Relaxed structures from a DFT study of the gas-phase insertion Ta(CH3)3Cl2 + SiF2 → Ta(SiF2CH3)(CH3)2Cl2

They can include metastable forms and fragments. Learned potentials proposed many of the starting structures.

A free molecule (3 C, 2 Cl, 2 F, 9 H, 1 Si and 1 Ta atoms, singlet), relaxed in ωB97X-D3(BJ):
18
pbc="F F F"
Ta -0.832 -0.337 0.051
C -1.051 -2.258 0.934
H -1.771 -2.884 0.384
H -0.055 -2.741 0.877
H -1.348 -2.195 1.993
C -2.461 1.023 -0.058
H -3.283 0.631 -0.678
H -2.846 1.288 0.94
H -2.071 1.941 -0.539
C 2.787 1.186 0.076
H 3.677 1.39 -0.541
H 2.415 2.138 0.485
H 3.082 0.544 0.92
Si 1.487 0.362 -0.955
F 2.167 -0.961 -1.577
F 1.178 1.355 -2.187
Cl 0.024 0.616 1.977
Cl -1.099 -1.098 -2.101

The reactants' complex (3 C, 2 Cl, 2 F, 9 H, 1 Si and 1 Ta atoms, singlet), relaxed in ωB97X-D3(BJ):
18
pbc="F F F"
Ta -0.301 0.092 0.445
C 1.775 0.52 0.685
H 1.817 1.346 1.421
H 2.266 0.841 -0.245
H 2.322 -0.341 1.098
C -1.628 1.702 0.897
H -1.134 2.655 0.636
H -2.529 1.609 0.266
H -1.931 1.732 1.953
C -1.221 -1.722 -0.226
H -1.301 -1.801 -1.32
H -0.696 -2.609 0.159
H -2.241 -1.709 0.202
Cl -0.289 0.949 -1.785
Cl -0.389 -0.698 2.608
F 2.614 0.037 -2.73
Si 1.395 -1.02 -2.801
F 1.473 -1.585 -1.263
